- aqueous cleavage of the Si-O bond of Si(OH)3-OCH3 (a cluster model of deposited SiO2) by OH⁻, associative attack at 1 molar etchant, with 3 more water molecules included explicitly: ωB97M-V/SMD//B3LYP-D4 (remark: this method missed its lab check) gas-phase electronic part of the Gibbs energy barrier at 25 °C 48.7 kJ/mol, continuum solvation part of the Gibbs energy barrier at 25 °C 2.1 kJ/mol, zero-point part of the Gibbs energy barrier at 25 °C -5.4 kJ/mol, thermal enthalpy part of the Gibbs energy barrier at 25 °C -1.9 kJ/mol, entropic (-TΔS) part of the Gibbs energy barrier at 25 °C 4.0 kJ/mol
- W (110), bare, Mo(CO)6 adsorbed on a full inhibitor layer of butylphosphonic acid (bound by BuPO3H2 → PC4H10O3* + ½ H2; 5.4 per nm²), less one molecule per cell,, 1.48 nm² supercell: transition-state theory on rev-vdW-DF2//r2SCAN+rVV10 (remark: not checked against measurements; the reference layer relaxed to a lower form; with estimated vibrations) log10 of the rate constant of molecular desorption in s⁻¹ (150 °C) 12.5
- a-InGaZnO4, In atom (bonded to 4 O; to 5 O without the defect; 2.74 Å from the defect) at an O vacancy (charge 0; the missing O was bonded to 2 In, 1 Ga and 1 Zn; nearest metals Ga at 1.4 Å, In at 2.0 Å, Zn at 2.5 Å, In at 2.7 Å and Zn at 3.2 Å): HSE06 on r2SCAN geometries (remark: such values missed their lab check, which had only other elements; a learned potential made the glass) quadrupole coupling C_Q of ¹¹⁵In -134 MHz
- gas-phase dissociative ionization e⁻ + SnHEt2 → SnEt2⁺ + H + 2 e⁻: PBE0-D3(BJ)//ωB97X-D3(BJ) (remark: not checked against measurements) thermochemical threshold energy at 0 K 9.22 eV
- an O vacancy with added 2 F near the interface of amorphous HfO2 on amorphous InGa3Zn2O8, 0.1 Å into the amorphous HfO2 from interface 2: HSE06 (remark: one site in one model) net spin moment (charge state +1) 1 μB, largest Hirshfeld spin of one atom, on O (charge state +1) 0.71 μB
- the reaction CH2C(C)CH* → CH2CC* + CH* on Si-terminated tetragonal MoSi2(112): RPBE//rev-vdW-DF2 (remark: the surface itself rearranges) activation barrier from the adsorbed reactant 2.04 eV
- amorphous ternary oxide containing indium and zinc in a mole ratio of 1 to 5, O atom (bonded to 1 In and 3 Zn; 2.90 Å from the defect) at an O vacancy holding one H (charge -1; as H on metal; the missing O was bonded to 4 Zn; nearest metals Zn at 1.8 Å, Zn at 1.9 Å, Zn at 2.1 Å, Zn at 2.7 Å and Zn at 3.1 Å): r2SCAN (remark: not checked against measurements; a learned potential made the glass; it may ionize in a larger cell; metals trap two of the electrons, and in HSE06 such forms are almost never as stable as charge +1; without the cell's charged background, about 0.2 eV higher per unit of positive charge; with the core hole its sign may differ) initial-state O 1s binding-energy shift (relative to its element's mean in the defect-free film) 0.04 eV, initial-state O 1s binding-energy shift (relative to the same atom without the defect) -0.12 eV
- OH-terminated m-HfO2(-111) (terminal OH: 2.3 nm⁻², bridging OH: 2.3 nm⁻²), Hf atom (in HfI3; bonded to 3 I, and to 3 O of the surface) of the adsorbed product of the step O-H* + HfI4 → O-HfI3* + HI, adsorbed at a surface density of 0.76 × 10¹⁴ per cm²: HSE06 ΔSCF on r2SCAN+rVV10 geometries (remark: its lab check passed, but had no case like this; the product may have lower forms; less sure for a transition metal in a compound) core-level Hf 4f7/2 binding-energy shift (relative to the substrate's own line) 0.38 eV
- rutile SnO2 with 2.3 substitutions per nm² (2 Cl for one O) on its originally clean (110) facet, reaction O(surface) + Cl2(g) → 2 Cl(surface) + 1/2 O2(g), 1.29 nm² surface cell: rev-vdW-DF2//r2SCAN+rVV10 (remark: not checked against measurements; sensitive to the slab's thickness) mean reaction energy (from zero up to this coverage) -1.26 eV
- reaction cyclo[CH2CH2CH2CH2CH2CH]* → cyclo[CH2CH2CH2CH2CHCH]* + H* on Si-terminated TiSi(210) (axes b < c < a): harmonic transition-state theory on r2SCAN+rVV10//rev-vdW-DF2 (remark: the same calculation in rev-vdW-DF2 missed its lab check on barriers) log10 of the forward rate constant in s⁻¹ (200 °C) 5.4, log10 of the forward rate constant in s⁻¹ (300 °C) 6.9, log10 of the forward rate constant in s⁻¹ (400 °C) 7.9, log10 of the backward rate constant in s⁻¹ (300 °C, per site at unit coverages) 7.5
- gaseous TiOI⁻, triplet, anion of: iodooxotitanium: PBE0-D3(BJ)//ωB97X-D3(BJ) (remark: the singlet is spin-contaminated, so the true gap is probably about twice this) electronic energy of the singlet relative to the triplet 0.22 eV
- silicon, substitutional carbon paired with substitutional indium (C_Si–In_Si), charge -1, C3v symmetry, local vibrational mode: the highest of 2, 2-fold degenerate: PBEsol at r2SCAN's lattice harmonic wavenumber (64-site cell, one k-point) 664 cm-1